Computed values

r²SCAN predicts that ScNiCu(130) surface (No. 63) (treated as non-magnetic) has a surface formation energy of 1.51 J/m^2.
r²SCAN gives ZrNi4Pt(311) surface (No. 216) a surface formation energy of 2.37 J/m^2.
r²SCAN gives MnPtSb(331) surface (No. 216) a surface formation energy of 1.13 J/m^2.
r²SCAN+rVV10 predicts that the (103) surface of MgGa2GeN4 (I-42m) has a surface formation energy of 2.54 J/m^2.